First-principles data

Calculations on Ti3NbAl4 (Pm) with r²SCAN yield a D(E) averaged from about 0.2 eV below to about 0.2 eV above EF of 0.564 states/eV per atom.
With HSE06, we obtain for Ca2Au3Ga (Pmm2) (remark: doubtful) a D(E) averaged from about 0.2 eV below to about 0.2 eV above EF of 0.435 states/eV per atom.
Calculations on TiTa2Mo (Fm-3m) (in the TiV2Mo lattice) with HSE06 yield a D(E) averaged from about 0.2 eV below to about 0.2 eV above EF of 1.035 states/eV per atom and an average vF of 6.245 10⁵ m/s.
Calculations on YMo2B6 (P6/mmm) (in the YNb2B6 lattice) with optB86b-vdW yield a D(E) averaged from about 0.2 eV below to about 0.2 eV above EF of 0.519 states/eV per atom.